[ωB97X-D3(BJ)] the gas-phase oxidative addition Rh(Me-amd)(CO)2 + NH3 → RhH(Me-amd)(NH2)(CO)2, Me-amd: N,N'-dimethylacetamidinate (remark: a species has a lower, rearranged form): N-H distance (broken bond, in the product) = 2.54 Å, N-H Mayer bond order (broken bond, in the product) = 0.03, Rh-N distance (new bond in the product) = 2.04 Å, Rh-N Mayer bond order (new bond in the product) = 0.86, Rh-H distance (new bond in the product) = 1.56 Å, Rh-H Mayer bond order (new bond in the product) = 0.87